At the PET-MAD-S 1.6 (machine-learned potential) level, rhombohedral Al₄C₂Si in R3m, rhombohedral (remark: doubtful: it relaxed to a cell whose proportions differ from the given one's by over 8%) shows a shear modulus (VRH average) of 33.98 GPa, a Hill-averaged Young's modulus of 91.82 GPa, a C11 of 165.9 GPa, a C12 of 56.84 GPa, a C13 of 71.96 GPa and a C33 of 197.8 GPa.